DFT results

[r²SCAN+rVV10] OH-terminated α-cristobalite SiO2(101) with 4.9 single Si-OH groups per nm², band of the O-H stretch of weakly hydrogen-bonded OH bonded to Si (one mode per cell) at the reacting site after the step Mo(CO)6 → Mo(CO)5* + CO, 1.6 nm² cell (remark: such values missed their lab check in r2SCAN+rVV10; the product may have lower forms; rough for a hydrogen-bonded group): Morse-estimated fundamental ν_01 = 3621 cm-1